First-principles data

compound	space group	case	theory	remark	result
trigonal Zn2SSe	P3m1	+2% biaxial strain parallel to (0001)	RPBE	without LO-TO splitting	top zone-centre optical mode 268 cm^-1
Ag2Nb2O3Se3	R3	-	SevenNet-l3i5 (machine-learned potential)	without LO-TO splitting	top zone-centre optical mode 602 cm^-1
tetragonal Co2Cu	I4/mmm	-	PBEsol	-	E_form 0.8 eV atom⁻¹
orthorhombic LaY2AlO6	Pmn2_1	-	PBEsol	-	E_form -3.3 eV atom⁻¹